I-4 ZnIn2Se4(100) on Amm2 BaTiO3(100) | r2SCAN+rVV10 with HSE06 band edges | valence band step from the substrate to the film 0.23 eV | conduction band step from the substrate to the film -1.47 eV
BiOBr monolayer on a W (100) electrode | r2SCAN+rVV10 with HSE06 band edges (remark: this method failed a lab check: a barrier's change between two contacts, against spectra) | φBp 3.825 eV
Cl as an interstitial at the interface of Al0.25Ga0.75As on GaAs(001), 1.56×10¹⁴ per cm² | r2SCAN meta-GGA | segregation energy from bulk Al₀.₂₅Ga₀.₇₅As -0.04 eV | band offset shift (Al₀.₂₅Ga₀.₇₅As − GaAs) 0.04 eV
Tl (0001) bonded to La₂SiO₅ (100) | r2SCAN+rVV10 (remark: this method failed a lab check: a work of adhesion's change between two substrates) | separation work 0.61 J/m2 | adhesion work (no more than twice the surface energy of the metal) 0.61 J/m2 | contact angle 72 °
Pnma CaZrO3(001) on F-43m YPtSb(110) | r2SCAN+rVV10 with HSE06 band edges | valence band step from the substrate to the film -4.15 eV | conduction band step from the substrate to the film 0.84 eV
film of MoRh₃ on GaN (000-1) | r2SCAN with HSE06 band edges (remark: this method failed its lab check) | φBn 1.51 eV | φBp 1.65 eV
YOF (01-12) deposited on Ti (0001) | r2SCAN+rVV10 (remark: this method missed its lab check) | normal component of the film's electronic dielectric tensor 3.32
LaMg (110) deposited on rhombohedral BaTiO₃ (11-20) | r2SCAN+rVV10 (remark: this method failed a lab check: work of separation) | ideal work of separation (W_sep) 2.45 J/m2